| Compound | Space group | Method | Formation energy [eV per atom] |
|---|---|---|---|
| HfGeO4 | Cmmm | PBE | -2.45 |